Calculated properties

We ran r²SCAN on the 48 Ga atoms in gallium zinc oxide (amorphous, 2 Ga per 1 Zn) (defect-free, quenched sample 6) (remark: not checked against measurements; a learned potential made the glass) and found that its initial-state Ga 1s core-level shift (CLS) from the mean binding energy of all Ga sites, averaged over the 39 with 4 O nearest neighbours is 0.00 eV and its initial-state Ga 1s core-level shift (CLS) from the mean binding energy of all Ga sites, averaged over the 8 with 5 O nearest neighbours is -0.05 eV.